At the HSE12s level, the (10-10) face of Y2Co3Ge [P63/mmc] (13.4 Å thick film) shows an electronic DOS in a window of about ±0.2 eV centered on the Fermi energy of 0.277 states/eV per atom and an electron spin polarization in an energy window around E_F of 22.65 %.
At the DFT (r2SCAN) level, the (1 1 0) face of TaMo [I4/mmm] (11.2 Å thick film) shows an electronic DOS in a window of about ±0.2 eV centered on the Fermi energy of 0.987 states/eV per atom.
At the DFT-PBEsol level, a (11-20) film of NiSn (about 14 Å thick) shows an electronic DOS in a window of about ±0.2 eV centered on the Fermi energy of 0.559 states/eV per atom.
According to r2SCAN+rVV10, the (110) surface of CoTe2 [C2/m] (10.0 Å film) has an electronic DOS in a window of about ±0.2 eV centered on the Fermi energy of 0.543 states/eV per atom.
According to SCAN+rVV10, the (0 1 0) face of Si2C [P2/m] (7.7 Å thick film) has an electronic DOS in a window of about ±0.2 eV centered on the Fermi energy of 0.265 states/eV per atom.
According to BEEF-vdW, a (11-20)-oriented film of PtPdNi2 (thickness ≈ 8 Å) has an electronic DOS in a window of about ±0.2 eV centered on the Fermi energy of 1.521 states/eV per atom, an electron spin polarization in an energy window around E_F of -68.80 % and a maximum atom-resolved spin moment of 0.890 μB.
At the PBEsol+D3(BJ) level, the (101) surface of Sr2Cu [I4/mcm] (12.9 Å film) shows an electronic DOS in a window of about ±0.2 eV centered on the Fermi energy of 0.756 states/eV per atom.
According to DFT-PBEsol, the (10-10) surface of Ta2AgAl3 [P63/mmc] (13.4 Å film) has an electronic DOS in a window of about ±0.2 eV centered on the Fermi energy of 0.383 states/eV per atom.
According to hybrid DFT (HSE06), the (111) surface of Ni8N [Fm-3m] (12.3 Å film) (remark: doubtful: the cells may be in different spin or electronic states, so their differences needn't come from the stated change) has an electronic DOS in a window of about ±0.2 eV centered on the Fermi energy of 0.151 states/eV per atom and an electron spin polarization in an energy window around E_F of -18.16 %.
According to DFT (r2SCAN), β-WB has an electronic DOS in a window of about ±0.2 eV centered on the Fermi energy of 0.374 states/eV per atom and a mean Fermi speed of 6.866 10⁵ m/s.
At the DFT (r2SCAN) level, the (0 1 0) face of BaFeN3 [C2/m] (4.4 Å thick film) shows an electronic DOS in a window of about ±0.2 eV centered on the Fermi energy of 0.289 states/eV per atom, an electron spin polarization in an energy window around E_F of 68.55 % and a maximum atom-resolved spin moment of 1.294 μB.
According to r2SCAN+rVV10, the (110) surface of Fe5O8 [C2/m] (14.3 Å film) has an electronic DOS in a window of about ±0.2 eV centered on the Fermi energy of 0.193 states/eV per atom, an electron spin polarization in an energy window around E_F of -99.93 % and a maximum atom-resolved spin moment of 4.045 μB.
According to r2SCAN+SOC, the (0 0 1) face of CaPt4Ge2 [P42/mnm] (5.9 Å thick film) has an electronic DOS in a window of about ±0.2 eV centered on the Fermi energy of 0.374 states/eV per atom.
At the DFT-PBEsol level, the (10-11) face of Nb7Mn6 [R-3m] (8.4 Å thick film) shows an electronic DOS in a window of about ±0.2 eV centered on the Fermi energy of 1.352 states/eV per atom, an electron spin polarization in an energy window around E_F of 6.47 % and a maximum atom-resolved spin moment of 3.181 μB.
At the DFT (r2SCAN) level, TaCu [P4/nmm] shows an electronic DOS in a window of about ±0.2 eV centered on the Fermi energy of 0.728 states/eV per atom and a mean Fermi speed of 4.666 10⁵ m/s.
At the r2SCAN-L level, the (1 0 0) face of CoNi4 [C2/m] (10.6 Å thick film) shows an electronic DOS in a window of about ±0.2 eV centered on the Fermi energy of 1.251 states/eV per atom, an electron spin polarization in an energy window around E_F of -77.61 % and a maximum atom-resolved spin moment of 1.848 μB.